Calculated properties

Task: estimate the PBEsol (partly with r2SCAN force constants) + T-matrix and Boltzmann transport result for substitutional chlorine (Cl_C) in cubic diamond (carbon) (q = +1, defect density 1×10²⁰ cm⁻³, without phonon-carrier scattering) (remark: the same calculation in r2SCAN missed its lab check on dopants that give free carriers; from a small supercell, whose images affect the defect strongly; the force constants are rough).
Answer: lattice thermal conductivity at 300 K (with only the defect's mass change) 892 W/(m K) and lattice thermal conductivity at 300 K (with only the defect's force-constant change) 517 W/(m K)

Q: What does r2SCAN + T-matrix and Boltzmann transport give for boron-site carbon (C_B) in cubic boron nitride (F-43m, #216) (charge state q = 0, spin S = 1/2, defect density 1×10²⁰ cm⁻³) (remark: this method missed its lab check; leaves out scattering by the defect's spin or reorientation)?
A: The lattice thermal conductivity at 300 K (free paths limited by boundaries to 20 nm) is 60.9 W/(m K), the lattice thermal conductivity at 300 K (free paths limited by boundaries to 100 nm) is 168 W/(m K) and the lattice thermal conductivity at 300 K (free paths limited by boundaries to 1000 nm) is 364 W/(m K).

Task: estimate the PBEsol (partly with r2SCAN force constants) + T-matrix and Boltzmann transport result for Er on C's site in 4H-SiC (P63mc) (4H polytype, quasi-cubic (k) C site, charge +2, 1 unpaired electron, Er relaxed off the site, no free-carrier scattering, averaged over directions) (remark: the same calculation in r2SCAN missed its lab check on dopants that give free carriers; the defect's scattering is probably a little low; leaves out scattering by the defect's spin or reorientation; rough, as it's largely extrapolated to long waves; from a small supercell, whose images affect the defect strongly).
Answer: lattice thermal conductivity at 300 K (1e21 defects/cm³) 21.9 W/(m K)

Q: What does HSE06 (partly with r2SCAN force constants) + T-matrix and Boltzmann transport give for interstitial Mg in bixbyite In2O3 (Ia-3) (charge +2, no free-carrier scattering, 1e20 defects/cm³) (remark: the same calculation in r2SCAN missed its lab check on dopants that give free carriers; the defect's scattering is probably a little low)?
A: The lattice thermal conductivity at 300 K (free paths limited by boundaries to 20 nm) is 3.30 W/(m K), the lattice thermal conductivity at 300 K (free paths limited by boundaries to 100 nm) is 5.25 W/(m K) and the lattice thermal conductivity at 300 K (free paths limited by boundaries to 1000 nm) is 8.72 W/(m K).

Q: What does r2SCAN + T-matrix and Boltzmann transport give for oxygen-site carbon (C_O) in sapphire (aluminum(III) oxide) (q = -2, defect density 1×10²⁰ cm⁻³, without phonon-carrier scattering) (remark: this method missed its lab check on dopants that give free carriers; the defect's scattering is probably a little low; the change in the bonds probably reaches beyond the atoms calculated)?
A: The lattice thermal conductivity at 300 K (perpendicular to c) is 33.5 W/(m K) and the lattice thermal conductivity at 300 K (along c) is 35.0 W/(m K).

Task: estimate the PBEsol (partly with r2SCAN force constants) + T-matrix and Boltzmann transport result for P on O's site in wurtzite ZnO (P63mc) (charge -1, no free-carrier scattering, 1e20 defects/cm³, averaged over directions) (remark: the same calculation in r2SCAN missed its lab check on dopants that give free carriers; the change in the bonds probably reaches beyond the atoms calculated).
Answer: lattice thermal conductivity at 300 K (with only the defect's mass change) 45.9 W/(m K)

Q: What does r2SCAN + T-matrix and Boltzmann transport give for germanium-site sulfur (S_Ge) in zinc-blende Ge0.5Si0.5 (ordered configuration, +1 charge state, spin moment 1 μ_B, carrier scattering excluded) (remark: this method missed its lab check on dopants that give free carriers; leaves out scattering by the defect's spin or reorientation; rough, as its electronic state depends on the k-points; the real, disordered material conducts heat much less well; its structure depends on the supercell's size)?
A: The lattice thermal conductivity at 300 K (1e17 defects/cm³) is 127 W/(m K), the lattice thermal conductivity at 300 K (1e18 defects/cm³) is 124 W/(m K), the lattice thermal conductivity at 300 K (1e19 defects/cm³) is 101 W/(m K), the lattice thermal conductivity at 300 K (1e20 defects/cm³) is 48.0 W/(m K) and the lattice thermal conductivity at 300 K (1e21 defects/cm³) is 16.1 W/(m K).

Q: What does HSE06 (partly with r2SCAN force constants) + T-matrix and Boltzmann transport give for Au on Al's site in wurtzite AlN (P63mc) (charge -2, no free-carrier scattering, 1e20 defects/cm³, averaged over directions) (remark: the same calculation in r2SCAN missed its lab check on dopants that give free carriers; the defect's scattering is probably a little low; may not be converged in the phonon mesh; from a small supercell, whose images affect the defect strongly)?
A: The lattice thermal conductivity at 300 K (free paths limited by boundaries to 20 nm) is 27.1 W/(m K), the lattice thermal conductivity at 300 K (free paths limited by boundaries to 100 nm) is 55.4 W/(m K) and the lattice thermal conductivity at 300 K (free paths limited by boundaries to 1000 nm) is 89.1 W/(m K).

Q: What does r2SCAN + T-matrix and Boltzmann transport give for arsenic-site selenium (Se_As) in aluminium arsenide (q = +1, defect density 1×10²⁰ cm⁻³, without phonon-carrier scattering) (remark: this method missed its lab check on dopants that give free carriers; the defect's scattering is probably a little low; the change in the bonds probably reaches beyond the atoms calculated)?
A: The lattice thermal conductivity at 300 K (with only the defect's force-constant change) is 87.6 W/(m K).

Task: estimate the r2SCAN + T-matrix and Boltzmann transport result for gallium-site calcium (Ca_Ga) in beta-gallium sesquioxide (C2/m, #12) (direction-averaged, octahedral Ga position, defect charge -1, N_defect = 1 x 10^20 cm^-3, carrier scattering of phonons omitted) (remark: this method missed its lab check on dopants that give free carriers; the defect's scattering is probably a little low).
Answer: lattice thermal conductivity at 300 K (with only the defect's force-constant change) 16.2 W/(m K)

Task: estimate the PBEsol (partly with r2SCAN force constants) + T-matrix and Boltzmann transport result for Si on In's site in zinc-blende InAs (F-43m) (charge +1, no free-carrier scattering) (remark: the same calculation in r2SCAN missed its lab check on dopants that give free carriers; the defect's scattering is probably a little low; the host's gap nearly or wholly closes in this functional).
Answer: lattice thermal conductivity at 300 K (1e17 defects/cm³) 20.8 W/(m K), lattice thermal conductivity at 300 K (1e18 defects/cm³) 20.7 W/(m K), lattice thermal conductivity at 300 K (1e19 defects/cm³) 19.7 W/(m K), lattice thermal conductivity at 300 K (1e20 defects/cm³) 15.0 W/(m K) and lattice thermal conductivity at 300 K (1e21 defects/cm³) 7.46 W/(m K)

Q: What does r2SCAN + T-matrix and Boltzmann transport give for gallium-site cobalt (Co_Ga) in gallium monoarsenide (defect charge -1, spin moment 3 μ_B, concentration 1·10²⁰ cm⁻³, neglecting scattering by free electrons and holes) (remark: this method missed its lab check on dopants that give free carriers; the defect's scattering is probably a little low; leaves out scattering by the defect's spin or reorientation; the change in the bonds probably reaches beyond the atoms calculated)?
A: The lattice thermal conductivity at 300 K (with only the defect's force-constant change) is 38.5 W/(m K).